Calculated properties

Formula & Space group & Case & Theory & Remark & Result \\
\hline
CH3NC(CH3)N* + O* → CH3C(N)NCH2* + OH* step on the (111) surface of Cu & - & - & r2SCAN+rVV10//rev-vdW-DF2 & not checked against measurements & reaction energy (each species adsorbed separately) 0.21 eV \\
slab model of the orthorhombic Pbcn HfO2 (101) surface (free-standing, 8 cation layers) & - & reference cell for hkl: 4.9 × 5.7 × 5.2 Å, adsorbate loading per face: 3 H2O per 41 Å² & r2SCAN+rVV10 & not checked against measurements & mean bond length in cation layer 1 (counted from the surface, mean of both faces) 2.072 Å; mean bond length in cation layer 2 (counted from the surface, mean of both faces) 2.078 Å; mean bond length in cation layer 3 (counted from the surface, mean of both faces) 2.081 Å; mean bond length in cation layer 4 (counted from the surface, mean of both faces) 2.081 Å \\
aqueous cleavage of the Si-N bond of Si(SiH3)(NH2)2-NHSiH3 (a cluster model of silicon-rich nitride) by HF with H3O⁺ & - & associative reaction path, 1 M etchant as a preformed complex, 3 added explicit waters & r2SCAN-D4/SMD//B3LYP-D4 & this method missed its lab check & Gibbs energy of the fourth intermediate relative to the separated reactants (adduct, 25 °C) -113.7 kJ/mol; Gibbs energy of the fifth transition state relative to the separated reactants (Si-N breaks, 25 °C) -99.9 kJ/mol; Gibbs energy of the product complex relative to the separated reactants (25 °C) -130.7 kJ/mol \\
bare Mo(110) & - & (1-ethyl-1,4-cyclohexadiene)(ethylbenzene)ruthenium adsorbed, 1.12 nm² cell & rev-vdW-DF2//r2SCAN+rVV10 & this method missed its lab check on desorption; crowded by its periodic images; the adsorbed molecule has a nearly broken bond & molecular adsorption energy (negative if bound) -4.08 eV \\
rutile TiO2 & - & (001) film strained 25% of the way to the lattice of SnO2, space group P42/mnm & LDA & not checked against measurements & calculated band gap 1.85 eV \\
half-Heusler MgCuSn & - & at the r2SCAN equilibrium geometry & r2SCAN+SOC + Boltzmann transport with a constant mean free path & the same calculation in r2SCAN missed its lab check & ordinary weak-field Hall coefficient at 295 K (negative if electron-like) 2.01 ×10⁻¹⁰ m³/C \\
aqueous cleavage of the Zn-O bond of Zn(OH)(H2O)2-OZn(OH)(H2O)2 (a cluster model of an oxide of In, Ga, Zn or Sn, such as IGZO or ITO) by two HF & - & 3 additional explicit water molecules, 1 M preassociated etchant, incoming ligand binds to the metal first & ωB97M-V/SMD//B3LYP-D4 & this method missed its lab check; includes the metal's uptake of water; the metal may hold too few waters; forms with a further bridge, which can be much lower, were left out & Gibbs energy of the reactant complex relative to the separated reactants (25 °C) -58.3 kJ/mol; Gibbs energy of the first transition state relative to the separated reactants (Zn-F forms, 25 °C) -48.1 kJ/mol; Gibbs energy of the first intermediate relative to the separated reactants (with the bond whole and a new group other than water on the metal, 25 °C) -63.9 kJ/mol; Gibbs energy of the second transition state relative to the separated reactants (H transfer, 25 °C) -36.9 kJ/mol; Gibbs energy of the second intermediate relative to the separated reactants (with the bond whole and a new group other than water on the metal, 25 °C) -40.4 kJ/mol; Gibbs energy of the third transition state relative to the separated reactants (Zn-O breaks, 25 °C) -34.8 kJ/mol \\
*CH3CH2CH2CH2 → *CH3CH2CHCH2 + *H over Ir(111) & - & - & RPBE//rev-vdW-DF2 & not checked against measurements & reaction energy (each species adsorbed separately) -0.20 eV \\
oxidative attack of H2O2 on the Si–Si bond of SiH2(OH)–SiH2SiH3 (a cluster representing silicon) in water & - & 3 extra explicit H2O, [etchant] = 1 M, multistep oxidation pathway & DLPNO-CCSD(T)/CBS//B3LYP-D4 plus ωB97M-V/SMD solvation & this method missed its lab check & Gibbs energy of the reactant complex relative to the separated reactants (25 °C) 26.2 kJ/mol; Gibbs energy of the first transition state relative to the separated reactants (Si-O forms and H transfer, 25 °C) 86.5 kJ/mol; Gibbs energy of the intermediate relative to the separated reactants (adduct, 25 °C) 85.4 kJ/mol; Gibbs energy of the second transition state relative to the separated reactants (Si-O forms, Si-Si breaks, O-O breaks and H transfer, 25 °C) 107.4 kJ/mol; Gibbs energy of the product complex relative to the separated reactants (25 °C) -507.8 kJ/mol \\
product complex (PC) for TiCl4 + N2H4 → Ti(NH2NH)Cl3 + HCl (protolysis, gas phase) & - & singlet state & PBE0-D3(BJ)//ωB97X-D3(BJ) & not checked against measurements & enthalpy at 298 K relative to the separated reactants -17.2 kJ/mol \\
dissociation of adsorbed CH3CH(CH3)CH3 into adsorbed CH3CH(CH2)CH3 and H on the Al/Sc-terminated Al3Sc(111) surface & - & - & harmonic transition-state theory on RPBE//rev-vdW-DF2 & - & log10 of the backward rate constant in s⁻¹ (300 °C, per site at unit coverages) 4.1; log10 of the reaction probability per collision from the gas (300 °C) -17.9 \\
Ru & P6_3/mmc & exchange of a solute Pt atom with a neighboring Ru vacancy, jump distance 2.64 Å, fractional displacement (0.33, 0.67, 0.5) & PBEsol & not checked against measurements & energy barrier 2.41 eV \\
polar orthorhombic (Pca21) HfO2 with Ba on 3.12% of the cation sites and compensating vacancies on 1.56% of the O sites & - & (001) film at 0% biaxial strain, one quasi-random Hf31BaO63 cell, uniform polarization reversal with the polar and spacer layers swapping roles & r2SCAN & the same calculation in r2SCAN+rVV10 missed its lab check; real films switch at far lower fields & intrinsic coercive field from the path's steepest slope (forward) 16.7 MV/cm; intrinsic coercive field from the path's steepest slope (backward) 10.6 MV/cm \\
transfer of one H atom from adsorbed Cp to the Si-terminated NbSi2(10-12) surface to leave adsorbed cyclo[CCHCHCHCH] & - & - & r2SCAN+rVV10//rev-vdW-DF2 & the same calculation in rev-vdW-DF2 missed its lab check & activation barrier from the adsorbed reactant 1.01 eV \\
bare α-Al2O3(0001) & - & O atom (in C5HF6O2; bonded to C, and to Al of the surface; one of 2 alike) of reacted hexafluoroacetylacetone (enol) (split into C5HF6O2 (on Al) and H (on O)), coverage 0.73 per nm² & HSE06 ΔSCF on r2SCAN+rVV10 geometries & its lab check passed, but had no case like this; other products may be lower; less sure, as electrons probably drifted into a level that the hole pulls down & core-level O 1s binding energy (from the vacuum level of the adsorbate-free surface, calibrated to one measured line) 538.45 eV; core-level O 1s binding-energy shift (relative to the substrate's own line) 3.21 eV \\
amorphous TiO2 surface with an OH density of 4.1 nm⁻² & - & reaction O-H* + HfCl4 → O-HfCl3* + HCl at a full inhibitor layer of aniline (bound by aniline + OH* → C6H6N* + H2O; 2.7 per nm²), at a gas pressure of 10 Pa, in a 1.46 nm² simulation cell & transition-state theory on optB88-vdW//r2SCAN+rVV10 & not checked against measurements; from a constrained structure, not a true saddle; one patch of a glass that a learned potential made; with estimated vibrations & log10 of the reaction probability per collision (250 °C) 0.0 \\